Computed values

Formula	Space group	Case	Functional	Result
orthorhombic Fe₅RuPd₄	Cmmm	-2% biaxial strain in the (100) plane	PBEsol	longest distance from Fe to its first shell of neighbours 2.709 Å; strain normal to the (100) plane 2.412 %
orthorhombic Ti₆Fe₅Al	Immm	-	r²SCAN	longest distance from Fe to its first shell of neighbours 2.992 Å